## 3C-SiC:ClV⁺ with side Sn, back Ge and strain (%) = (+0.83, +2, −2)
PBE spin-spin tensor results
zero-field splitting parameter D: 1498 MHz

## NV⁻ in diamond with cap Ge and back Si at (−1.4, +0.4, +1)% strain
PBE (216 sites) results
zero-field splitting parameter D: 1845 MHz

## charge-neutral OV centre with a single back-site tin in 3C-SiC under an applied strain of (−1, −1, +0.5)%
PBE (216 sites) results
zero-field splitting parameter D: 1089 MHz
Fermi contact hyperfine coupling a of ¹³C at C1: 84.3 MHz
anisotropic hyperfine constant b of ¹³C at C1: 19.8 MHz